Calculated properties

compound	space group	method	ΔHf [eV atom⁻¹]
Pu2Se3	Pnma	r2SCAN+rVV10	-1.93
Y4GaSiN	Cmcm	r2SCAN	-1.01